## three-coordinated Si dangling-bond site (all three neighbours O) near the interface of SiO2 on a Si(001) substrate, interface model 2, 2.6 Å into the amorphous SiO2 from interface 1, total charge 0, reaction: Si• + NH3 → Si-NH2 + H
HISS + transition-state theory with a kT/h prefactor results
remark: one path at one site in one model; the bonds that change differ from those named; the released atom ends up bonded, not free; only one step of a longer route, starting from an intermediate; not checked against measurements
log10(k_reverse [s⁻¹]) at 125 °C, incl. ZPE: -1.0
log10(k_reverse [s⁻¹]) at 400 °C, incl. ZPE: 4.9